First-principles data

We ran r2SCAN-D4/SMD//B3LYP-D4 on the aqueous cleavage of the Ge-O bond of GeH(GeH3)2-OH (a cluster model of germanium) by HF2⁻ (3 additional explicit water molecules, 1 M etchant, associative mechanism) (remark: this method missed its lab check) and found that its Gibbs energy change ΔG for forming the prereaction complex from the separated reactants at 25 °C is 14.8 kJ/mol, its Gibbs free energy of the first transition state (Ge-F bond formation and 2 H transfers) relative to the separated reactants at 25 °C is 38.7 kJ/mol, its Gibbs free energy at 25 °C of adduct intermediate Int1 referenced to the infinitely separated reactants is 35.2 kJ/mol, its Gibbs free energy change from the isolated reactants to the second transition state (involving 2 H transfers) at 25 °C is 40.0 kJ/mol, its G_rel of intermediate 2 (adduct, 25 °C, reference: reactants at infinite separation) is 23.9 kJ/mol and its Gibbs energy ΔG of the post-reactive complex relative to the reactants at infinite separation (25 °C) is 12.1 kJ/mol.
We ran r2SCAN+rVV10 on Al-V co-doped m-ZrO2 (P21/c), 6.25 cat% Al and 6.25 cat% V (stress-free, Zr28Al2V2O64 SQS supercell, one configuration) and found that its mean BEC of Al is 3.40 e, its mean BEC of Zr is 5.32 e, its mean BEC of V is 5.60 e and its mean BEC of O is -2.61 e.
We ran a collision-limit estimate on ωB97M-V//PBE0-D3(BJ) with Lindemann falloff on the gas-phase reaction ScCp2Cl → ScCpCl + Cp (remark: not checked against measurements; unsure, as CCSD(T) disagrees) and found that its log10 of the upper limit to the rate constant in s⁻¹ at 300 °C in 100 Pa of N2 is -15.9.
When Hf0.5Zr0.5O2 in the polar orthorhombic Pca2_1 structure doped with Ge at 3.12% of cation sites and containing uncompensated O vacancies at 1.56% of O sites (stress-free, Zr16Hf15GeO63 SQS supercell, one configuration) is calculated with r2SCAN meta-GGA (remark: not checked against measurements), the computed electronic band gap (counting any defect levels) is 3.13 eV.
We ran transition-state theory with Eckart tunneling on r2SCAN-D4//ωB97X-D3(BJ) on the vapor-phase ligand metathesis of TiCl4 with Al(C2H5)3 giving Ti(C2H5)Cl3 and Al(C2H5)2Cl (remark: not checked against measurements; overstated, as the saddle lies below the reactants) and found that its log10 of the bimolecular rate constant in cm³/(molecule·s) at 100 °C (high-pressure limit) is -13.4, its log10 of the bimolecular rate constant in cm³/(molecule·s) at 200 °C (high-pressure limit) is -13.9, its log10 of the bimolecular rate constant in cm³/(molecule·s) at 300 °C (high-pressure limit) is -14.2 and its log10 of the bimolecular rate constant in cm³/(molecule·s) at 400 °C (high-pressure limit) is -14.3.
We ran ωB97M-V/SMD//B3LYP-D4 with no outer waters on the aqueous conversion of [Pb(HO2)(H2O)4]⁺ (roughly square pyramidal, singlet, ligand bound by 1 O, protonated at O) to [Pb(HO2)(H2O)2]⁺ (trigonal pyramidal, singlet, ligand bound by 1 O, protonated at O) (balanced by liquid water; ligand, in any protonation state: peroxide) (remark: not checked against measurements) and found that its standard-state Gibbs free energy change (25 °C) is -11.5 kJ/mol.
When cyclo[C(CHCH3)CHCHCHCH]* + O* → cyclo[C(CHCH2)CHCHCHCH]* + OH* on Rh(111) is calculated with harmonic transition-state theory on optB88-vdW//rev-vdW-DF2 (remark: the same calculation in rev-vdW-DF2 missed its lab check on barriers), the log10 of the forward rate coefficient in s⁻¹ per surface site at 200 °C, for unit coverages of the reactants is -1.1, the log10 of the forward rate coefficient in s⁻¹ per surface site at 300 °C, for unit coverages of the reactants is 1.3, the log10 of the forward rate coefficient in s⁻¹ per surface site at 400 °C, for unit coverages of the reactants is 3.0 and the log10 of the reverse rate coefficient in s⁻¹ per surface site at 300 °C, for unit coverages of the reacting species is 3.0.
We ran GGA-PBEsol on wurtzite-type AlN with indium substituted on 8.33% of the cation sites (single-domain (0001) epitaxial film, -1% biaxial strain, alloy modeled by one Al44In4N48 SQS) (remark: the same calculation in r2SCAN+rVV10 missed its lab check) and found that its effective thin-film piezoelectric coefficient d33,f (substrate-clamped, along the surface normal) is 3.54 pm/V.
We ran transition-state theory on optB88-vdW//r2SCAN+rVV10 on the reaction [C2H3O2]* + Zr(NMe2)4 → NMe2* + [C2H3O2]Zr(NMe2)3* (Zr(NMe2)4 = tetrakis(dimethylamido)zirconium) at a full inhibitor layer of acetic acid (bound by AcOH → C2H3O2* + ½ H2; 5.6 per nm²) on clean TiN(100) (at a gas pressure of 10 Pa, in a 1.78 nm² simulation cell) (remark: not checked against measurements; a higher saddle may lie on the way; an unconfirmed saddle; its electronic state is in doubt; with estimated vibrations) and found that its Arrhenius Ea of the reaction from the adsorbed state at 250 °C is 2.06 eV, its log10 of the first-order rate constant for reaction of the adsorbed species, in s⁻¹, at 250 °C is -12.4 and its log₁₀ of the forward reaction rate per surface site (s⁻¹) at 250 °C, back reaction ignored is -21.8.
When polar orthorhombic (Pca21) ZrO2 with La on 6.25% of the cation sites and F on 3.12% of the anion sites (stress-free, one quasi-random Zr30La2O62F2 cell) is calculated with DFT-LDA, the tr(ε^S)/3 (static, relative) is 25.4, the low-frequency dielectric constant along [100], the long axis, at constant strain is 21.3, the strain-clamped static dielectric constant εbb is 27.2 and the εcc(0) at fixed strain, c being the polar axis is 27.6.
When an O atom (bonded to 2 Ga and 1 Zn; 2.50 Å from the defect) at an O vacancy holding one H (charge -1; as H on metal; the missing O was bonded to 2 Ga and 1 Zn; nearest metals Ga at 1.2 Å, Ga at 1.8 Å, Zn at 2.5 Å, Ga at 3.3 Å and Ga at 3.3 Å) in amorphous Ga-Zn oxide (Ga:Zn = 5:1) is calculated with r2SCAN meta-GGA (remark: not checked against measurements; a learned potential made the glass; metals trap two of the electrons, and in HSE06 such forms are almost never as stable as charge +1; without the cell's charged background, about 0.2 eV higher per unit of positive charge; with the core hole its sign may differ), the initial-state O 1s binding energy relative to the average for oxygen in the defect-free film is -0.47 eV and the O 1s BE shift (initial state only, same atom, defective minus pristine) is -0.49 eV.
We ran r2SCAN meta-GGA on layered hexagonal (held flat) GaN with compensating vacancies on 2.08% of the cation sites and compensating vacancies on 2.08% of the N sites (stress-free, Ga47N47 cell) and found that its lattice parameter a is 3.311 Å and its lattice constant c is 4.722 Å.
We ran a collision-limit estimate on CCSD(T)//PBE0-D3(BJ) on the gas-phase reaction Bi(NEtMe)3 → Bi(NEtMe)2 + NEtMe (remark: not checked against measurements) and found that its log10 of an upper bound on the high-pressure rate constant in s⁻¹ at 200 °C is -1.2, its log10 of an upper bound on the high-pressure rate constant in s⁻¹ at 300 °C is 2.6 and its log10 of an upper bound on the high-pressure rate constant in s⁻¹ at 400 °C is 5.3.
When an F atom (bonded to Ge; accepting an H bond from O; one of 4 alike) of intact adsorbed GeF4 on hydroxylated α-Al2O3(0001), with 15.3 bridging OH per nm² (coverage 0.73 per nm²) is calculated with r2SCAN+rVV10, the F-Ge bond distance is 1.74 Å, the H···A hydrogen-bond length (accepted from O) is 2.20 Å and the height above the topmost non-hydrogen atom of the adsorbate-free surface is 2.6 Å.
When the gas-phase reaction TeH(NiPr2) → TeH(NHiPr) + propene is calculated with PBE0-D3(BJ) (remark: not checked against measurements), the single-step barrier height in enthalpy at 298 K is 252.4 kJ/mol and the ΔS^‡ for one step at 298 K, 1 bar is 3 J/(mol K).
When an O atom (bonded to 3 In; 3.48 Å from the defect) at interstitial H (charge +1; as a hydroxyl; nearest metals Zn at 2.5 Å, Ga at 2.5 Å, In at 2.6 Å, In at 2.8 Å and In at 2.9 Å) in In-Ga-Zn oxide (amorphous, 3:1:2 metal atomic ratio) is calculated with r2SCAN meta-GGA (remark: such values missed their lab check; a learned potential made the glass), the ¹⁷O C_Q is 3.77 MHz and the quadrupole asymmetry parameter η is 0.49.